First-principles data

Mn31ReN32 (space group Pm-3m) / r2SCAN meta-GGA / largest atomic moment 3.52 μB / magnetisation 0.04 T / size of the spin polarisation at Fermi level 1 % / lead of parallel spins over the best other order -107 meV per magnetic atom
titanium rhenium oxide Ti5Re2O14 (space group P21/c, No. 14) / r2SCAN meta-GGA / largest atomic moment 0.64 μB / size of the spin polarisation at Fermi level 0.00 % / lead of parallel spins over the best other order -38.6 meV per magnetic atom